r²SCAN+rVV10 run on BaCdS2 [Pnma] finished: density = 4.95 g/cm³, energy above competing phases = 12 meV/atom, cohesive energy = 4.06 eV/atom
r²SCAN+rVV10 with HSE06 band edges run on film of potassium zinc fluoride (100) on tungsten disulfide (0001) finished: valence offset (film less substrate) = -2.63 eV, conduction offset (film less substrate) = 2.25 eV
dielectric-dependent PBE0 run on Al0.5Ta0.5O1.22N0.52 in contact with 4H-SiC (remark: a learned potential made the glass) finished: computed insulator gap = 4.48 eV
r²SCAN+rVV10 with HSE06 band edges run on film of YAG (110) on copper indium sulfide (101) finished: valence offset (film less substrate) = -2.69 eV, conduction offset (film less substrate) = 2.37 eV
r²SCAN+rVV10 with HSE06 band edges run on corundum-structured indium oxide (0001)–copper (001) interface finished: electron barrier = -0.480 eV
r²SCAN run on CrIrO4 [I4_1md] (remark: the magnetic order is undecided) finished: largest atomic moment = 2.01 μB, magnetisation = 0.21 T, size of the spin polarisation at Fermi level = 1 %, lead of parallel spins over the best other order = 2 meV per magnetic atom
r²SCAN+rVV10 run on lithium chloride (001)–copper (001) interface (remark: this method failed a lab check: a work of adhesion's change between two substrates) finished: work of separation = 0.420 J/m², work of adhesion (at most twice the metal's surface energy) = 0.419 J/m², contact angle = 142 degrees
r²SCAN+rVV10 run on F-43m InP(110) on P3121 BaZnO2(01-12) finished: work of separation = 1.26 J/m², shortest distance across = 2.13 Å, interface dipole = 0.886 eV
r²SCAN+rVV10 run on Fd-3m TiW(111) [bcc (111)] on R-3m Bi2Te3(0001) (remark: this method failed a lab check: work of separation) finished: work of separation = 1.86 J/m²
r²SCAN+rVV10 run on SrCaSi (101) deposited on BaAgP (10-10) finished: work of separation = 1.08 J/m², shortest distance across = 2.36 Å, interface dipole = -1.09 eV
r²SCAN+rVV10 run on calcium selenide (100) deposited on cadmium cyanamide (11-20) finished: work of separation = 0.620 J/m², shortest distance across = 2.46 Å, interface dipole = 0.0680 eV
r²SCAN+rVV10 with HSE06 band edges run on yttrium fluoride (010)–aluminum (111) interface finished: electron barrier = 2.96 eV